DFT results

amorphous Si<sub>3</sub>N<sub>4</sub> with surface densities of 4.3 NH<sub>2</sub> and 4.3 NH per nm², reaction N-H* + RuO4 → N-RuO3(OH)*, supercell area of 1.16 nm² by rev-vdW-DF2//r²SCAN+rVV10 (remark: not checked against measurements; its edge-sharing tetrahedra may be unusually reactive; its electronic state is in doubt; one patch of a glass that a learned potential made; the slab has a lower form) => reaction energy to the adsorbed products, relative to the separated reactants -0.06 eV
dissociative electron ionisation of an isolated CF<sub>2</sub>ClBr molecule giving neutral CF<sub>2</sub>Br, Cl⁺ and 2 outgoing electrons by ωB97M-V//ωB97X-D3(BJ) => thermodynamic threshold (T = 0 K) 16.47 eV
Si<sub>27</sub>C<sub>18</sub>O<sub>45</sub>H<sub>54</sub> model of organosilicate glass (SiCOH) with a methyl-to-silicon ratio of 2:3, one NO molecule, most favorable site in one cell, center to nearest glass atom 2.52 Å before insertion, shortest contact after insertion 2.68 Å for N–O by r²SCAN on r²SCAN+rVV10 geometries (remark: not checked against measurements; the glass is a bond-switching model; the search can miss sites where the gas takes an electron or reacts; a structure isn't fully relaxed) => E<sub>sol</sub> (vs. free gas, < 0 if bound) -0.06 eV
amorphous SiBCN with 8 at.% H (Si<sub>28</sub>B<sub>24</sub>N<sub>54</sub>C<sub>8</sub>H<sub>10</sub> model), reaction B-C + H2O → B-OH + H-C of one molecule with one B-C bond, for cleavage of one typical B–C bond of length 1.6 Å, B center bound to 2 N and 1 C, departing C bound to 4 B, angles at C of 108°, 118° and 119° to the bond by r²SCAN+rVV10 (remark: not checked against measurements; the glass is a bond-switching model; this glass's gap and easiest reactions may be those of defects) => pre-reactive complex energy relative to the separated reactants (free molecule and empty glass) -0.56 eV
Sc/W co-substituted Pca2₁ Hf<sub>0.5</sub>Zr<sub>0.5</sub>O<sub>2</sub> (Sc on 6.25% of cation sites, W on 3.12% of cation sites), zero pressure, one Zr<sub>15</sub>Hf<sub>14</sub>Sc<sub>2</sub>WO<sub>64</sub> SQS by PBEsol => one third of the trace of the static dielectric tensor at fixed strain 25.0, static dielectric constant for E ∥ a (long axis), clamped cell 21.8, strain-clamped static dielectric constant ε<sub>bb</sub> 27.5, static dielectric constant parallel to the polarization axis c at constant strain 25.7
gas-phase reaction CoCp(CO)(CNMe) → CoCp(CNMe) + CO, CNMe: methyl isocyanide by a collision-limit estimate on PBE0-D3(BJ) (remark: not checked against measurements) => upper-bound log10 k(p→∞) at 200 °C, with k in s⁻¹ 3.8, upper-bound log10 k(p→∞) at 300 °C, with k in s⁻¹ 6.3, upper-bound log10 k(p→∞) at 400 °C, with k in s⁻¹ 8.1
hydroxylated (101) surface of α-cristobalite SiO<sub>2</sub>, 4.9 OH nm⁻², all single silanols, reaction O-HfCl3* + H → O-HfCl2* + HCl (ligand's removal by a hydrogen atom; following O-H* + HfCl4 → O-HfCl3* + HCl; the grafted Hf is bonded to one O and one OH of the surface), surface supercell of 1.63 nm² by ωB97M-V//r²SCAN+rVV10 (remark: not checked against measurements) => reaction energy from separated reactants to separated products 0.82 eV, reaction energy at the most stable site found, from separated reactants to separated products 0.74 eV, E<sub>rxn</sub> with the gaseous product still adsorbed, relative to the separated reactants 0.51 eV, desorption energy of the volatile product 0.31 eV
wurtzite GaN in P63mc, Al on Ga's site next to interstitial H, charge +1, Cs symmetry, local vibrational mode: the 2nd highest of 6 by PBEsol at r²SCAN's lattice (remark: may lie within the host's longitudinal optical band) => harmonic frequency 733 1/cm
bare Mo(110), reaction Mo(CO)6 → Mo(CO)5* + CO* at a full inhibitor layer of methanesulfonic acid (bound by MeSO3H → CH3SO3* + ½ H2; 5.9 per nm²), less one molecule per cell,, 1.54 nm² cell by optB88-vdW//r²SCAN+rVV10 (remark: not checked against measurements; an unconfirmed saddle; the reference layer relaxed to a lower form) => E<sub>TS</sub> relative to the separated reactants 0.44 eV, activation energy E<sub>a</sub> referenced to the adsorbed state 1.05 eV, shift of the transition-state energy by the inhibitor, inhibited less uninhibited surface, each at its best site 4.76 eV
the aqueous cleavage of the Si-N bond of Si(NH2)3-NHSiH3 (a cluster model of silicon nitride) by HF with acetic acid, 3 further explicit waters, etchant at 1 mol/L, its parts already together, associative path by PBE0-D3(BJ)/SMD//B3LYP-D4 (remark: this method missed its lab check) => ΔG of the reactant complex vs. separated reactants (25 °C) -18.1 kJ/mol, ΔG of TS1 for Si-F bond formation at 25 °C with respect to the separate reactants 1.8 kJ/mol, Gibbs free energy of the first intermediate (adduct) relative to the separated reactants at 25 °C -56.3 kJ/mol, TS2 free energy referenced to the free reactants (H-transfer step, T = 25 °C) -41.1 kJ/mol, ΔG of the second intermediate vs. separated reactants (adduct, 25 °C) -49.4 kJ/mol, ΔG‡ for Si-N bond cleavage via TS3 measured from the separated reactants at 25 °C -25.1 kJ/mol
SiH<sub>3</sub>(NiPr<sub>2</sub>) on an unpassivated Ge(100) wafer surface, p(2×2) with buckled dimers, molecular adsorption, coverage 0.78 nm⁻² by HSE06-D3//r²SCAN+rVV10 (remark: the same calculation in r2SCAN+rVV10 missed its lab check) => E<sub>ads</sub> (negative for stable adsorption) -1.09 eV
(001)-oriented SrRuO<sub>3</sub>/P4mm-BaTiO<sub>3</sub>/SrRuO<sub>3</sub> heterostructure with RuO<sub>2</sub>-terminated electrodes under short-circuit boundary conditions, 17 cation planes thick, ending in BaO, cubic perovskite SrRuO3 strained to fit the film, abrupt single-domain model, with Ca in place of all the outermost cations at its top interface, at the bottom electrode by TASK on r²SCAN+rVV10 geometries (remark: the same calculation in r2SCAN+rVV10 missed its lab check; sensitive to spin; a band edge is near the Fermi level in r2SCAN+rVV10, so carriers may spill into the film; includes any change in the interface's bonding) => electron barrier with polarization pointing away from the electrode minus that with it pointing toward the electrode 0.90 eV